Sn_In with added H near the a-HfO2/a-In2O3 interface, in the amorphous In2O3, 0.3 Å away from interface 1 | HSE06 (remark: one site in one model) | M_tot (spin) for charge state +1: 1 μB | largest local magnetic moment by Hirshfeld analysis, on Sn, charge state +1: 0.35 μB
atomic O adsorbed on fluorinated α-Al2O3(0001), with 15.3 bridging F per nm², adsorbate loading of 0.73 per nm² | RPBE-D3//r2SCAN+rVV10 (remark: not checked against measurements; at best metastable, as a reacted form is lower in r2SCAN+rVV10) | E_ads (negative for stable adsorption): -0.07 eV | E_ad referenced to 0.5 O2: 2.82 eV
Al3Lu [Pm-3m], Lu vacancy | r2SCAN + dilute-defect thermodynamics (remark: not checked against measurements) | low-T effective defect formation energy, E_f^eff, for the on-stoichiometry crystal: 1.29 eV
the reaction Rh(EtCp)(chd)* → Rh(chd)* + (EtCp)* on Rh(111), chd: 1,3-cyclohexadiene | harmonic transition-state theory on rev-vdW-DF2 (remark: this method missed its lab check on barriers; the path may rise further; only an estimate, as no saddle converged) | log10 of the forward rate constant in s⁻¹ at 200 °C: 9.2 | log10 of the forward rate constant in s⁻¹ at 300 °C: 9.7 | log10 of the forward rate constant in s⁻¹ at 400 °C: 10.1 | base-10 logarithm of the per-site reverse rate constant in s⁻¹ at 300 °C and unit coverages: -8.3 | log10 of the reactive uptake coefficient per gas-surface collision at T = 300 °C: 0.0
the reaction CHOH* → COH* + H* on Co/Si-terminated CoSi(100) | harmonic transition-state theory on optB88-vdW//rev-vdW-DF2 (remark: the same calculation in rev-vdW-DF2 missed its lab check on barriers) | log10 of the forward rate constant in s⁻¹ at 200 °C: 6.0 | log10 of the forward rate constant in s⁻¹ at 300 °C: 7.3 | log10 of the forward rate constant in s⁻¹ at 400 °C: 8.1 | base-10 logarithm of the per-site reverse rate constant in s⁻¹ at 300 °C and unit coverages: 10.6
β-Ga2O3 (space group C2/m) doped with 3.2×10²¹ cm⁻³ Si (8.33% substitution on the Ga sublattice), ordered array of neutral impurities, 4 nearest-neighbor O, pure host's r2SCAN lattice, spin-orbit coupling neglected | r2SCAN (remark: the same calculation in HSE06 missed its lab check) | conductivity effective mass along a for the undoped host with rigid bands filled to the same electron concentration: 0.625 m0 | optical (conductivity) effective mass of electrons in the b direction (undoped host, RBA, same carrier density): 0.583 m0 | rigid-band electron optical mass normal to the (001) plane of the dopant-free host at the same carrier concentration: 0.574 m0
gas-phase negative ion formation via e⁻ + SiH(NH2)2 → Si(NH2)2 + H⁻ | ωB97M-V//ωB97X-D3(BJ) (remark: not checked against measurements) | thermodynamic threshold energy at 0 K: 0.80 eV
[Ag(C6H5N3)(H2O)3]⁺(aq) ⇌ [Ag(C6H4N3)(H2O)](aq) + 2 H2O + H⁺(aq), ligand, in any protonation state: benzotriazole | PBE0-D3(BJ)/SMD//B3LYP-D4 with 12 explicit outer waters (remark: the same calculation in ωB97M-V/SMD missed its lab check; the method's mean absolute error on like measurements is 2.2 log units) | −log₁₀ K_a (T = 25 °C): 1.8
reaction LaI3(g) + e⁻ → LaI2⁻(g) + I(g) | r2SCAN-D4//ωB97X-D3(BJ) (remark: not checked against measurements) | thermodynamic threshold energy at 0 K: 2.42 eV
one added water molecule (whole or as two hydroxyls) in amorphous In-Ga-Zn oxide (In:Ga:Zn = 3:2:1), at a site beside a void where it rests at charge 0 as two hydroxyls, with O bonded to Ga at 1.88 Å, In at 2.24 Å, and O bonded to Ga at 1.98 Å, In at 2.19 Å, In at 2.37 Å | r2SCAN (remark: a learned potential made the glass; not checked against measurements, and a related check on crystals missed; one site in one model) | energy of two hydroxyls relative to the intact molecule: -0.73 eV
amorphous phase of In-Ga-Zn-O with 4:2:3 cation stoichiometry, O atom (bonded to 2 In, 1 Ga and 1 Zn; 2.75 Å from the defect) at interstitial H (charge +1; as a hydroxyl; nearest metals In at 2.6 Å, In at 2.6 Å, In at 2.7 Å, Ga at 2.8 Å and In at 3.0 Å) | r2SCAN (remark: not checked against measurements; a learned potential made the glass; without the cell's charged background, about 0.2 eV higher per unit of positive charge; with the core hole its sign may differ) | O 1s BE shift (initial state only) vs. mean O BE of the defect-free film: 0.03 eV | change in the atom's initial-state O 1s binding energy on introducing the defect: 0.15 eV
Mo(110) (clean surface), C atom (bonded to 4 C) of intact adsorbed tBuCOOH, coverage = 0.89/nm2 | RPBE ΔSCF on r2SCAN+rVV10 geometries (remark: its lab check passed, but had no case like this) | C 1s BE (vs. E_F, one-point calibration to experiment): 285.45 eV